{"formula": "SrMgGe (001)", "sg": "Pnma", "case": "thickness t = 8.5 Å", "xc": "DFT-HSE06", "surface formation energy [J/m^2]": 0.73}
{"formula": "Li2BaCaP2 (11-20)", "sg": "P-3m1", "case": "thickness t = 4.4 Å", "xc": "PET-MAD-S 1.6+D3(BJ) (machine-learned potential)", "surface formation energy [J/m^2]": 0.90}
{"formula": "AuGa2", "sg": "Fm-3m", "case": "(111) surface, 10.5 Å film", "xc": "DFT-r2SCAN", "surface formation energy [J/m^2]": 0.76}
{"formula": "CuI2Br (010)", "sg": "P21/m", "case": "thickness t = 11.9 Å", "xc": "PET-MAD-S 1.6 (machine-learned potential)", "surface formation energy [J/m^2]": 0.36}